DFT results

BaSr2TiSn2O9 (P3m1, #156) was studied in SevenNet-l3i5 (machine-learned potential) (remark: doubtful: the cell and its end members may not have kept one structure), where its ΔE_mix vs. P-3m1 Ba3TiSn2O9 and P-3m1 Sr3TiSn2O9 equals 1.656 meV/atom.